First-principles data

Formula  Space group  Case  Theory  Result
Sr2ScGaS5  Cmc21  holes  HSE06 + SOC  absolute Seebeck coefficient S(T = 900 K) at doping level N = 1e+18 cm⁻³ 740 uV/K; absolute Seebeck coefficient S(T = 900 K) at doping level N = 1e+19 cm⁻³ 542 uV/K; absolute Seebeck coefficient S(T = 900 K) at doping level N = 1e+20 cm⁻³ 346 uV/K; absolute Seebeck coefficient S(T = 900 K) at doping level N = 1e+21 cm⁻³ 167 uV/K
K2ZnH4  Pnma  -  r²SCAN  root-mean-square displacement of K along one axis at 0 K 0.067 Å; root-mean-square displacement of Zn along one axis at 0 K 0.053 Å; root-mean-square displacement of H along one axis at 0 K 0.167 Å